First-principles data

Calculations on GdMo5O8 [P2_1/c] with r2SCAN+U yield a modulus of elasticity in shear of 57 GPa and a Young's modulus (Y) of 146 GPa.

Calculations on Ru2TaIn [Fm-3m] (temperature: 300, mass of: Ta, mass: 92.9) with Boltzmann equation in PET-MAD, on a structure that the potential relaxed and DFT didn't, with Ta's mass set to 92.9 (remark: without scattering by electrons) yield a direction-averaged lattice thermal conductivity κ_lat at room temperature from the phonon BTE with a machine learning potential and one element's atomic mass altered of 23.38 W/m·K, a lattice thermal conductivity along the most conductive direction at room temperature from the Boltzmann transport equation (machine-learned potential, atomic mass of one element changed) of 23.38 W/m·K, a phonon thermal conductivity κ_ph in the lowest-κ direction at room temperature, from the Boltzmann equation with an ML potential and a modified mass for one element of 23.38 W/m·K, a ratio of maximum to minimum directional lattice thermal conductivity at room temperature from the Boltzmann transport equation with a machine learning potential and a modified atomic mass for one element of 1.00, a MLIP-BTE mean phonon thermal conductivity κ_ph at room temperature with no isotopic disorder and the atomic mass of one element replaced of 27.25 W/m·K and a κ_lat(300 K) along the a axis from the BTE with MLIP force constants and mass substitution on one element of 23.38 W/m·K.

Calculations on the (110) face of ScIr2Al [Fm-3m] with DFT-PBEsol yield a surface energy γ of 2.26 J/m².

With DFT-r2SCAN, we obtain for NaCoPtO4 [Pnma] a bulk modulus K of 164 GPa.

With r2SCAN+rVV10, we obtain for the (510) face of MgIn4ON4 [Cmc2_1] a surface energy γ of 1.55 J/m².

With DFT-r2SCAN, we obtain for sodium metaphosphate [P2_1/c] a total magnetic moment per atom of 0.00 Bohr magnetons per atom.

With DFT-r2SCAN, we obtain for Ca7Pd3O12 [C2] a density of 4.74 g/cc, a decomposition energy ΔE_d (compound minus competing phases) of 25 meV per atom and a crystal binding energy relative to isolated atoms of 5.06 eV per atom.

Calculations on hafnium tungstate [C2/c] with r2SCAN+rVV10 yield an enthalpy of formation of -2.72 eV per atom.